Computed values

Within r2SCAN meta-GGA, Zr on the Hf sublattice at the (-111) twin boundary of monoclinic HfO₂ (substituting for Hf 1.8 Å from the boundary plane, charge state 0, 1 solute per 1.32 nm²) (remark: not checked against measurements) is found to have a segregation energy E_seg (zero: solute substituting in bulk HfO₂, negative: bound) of -0.04 eV.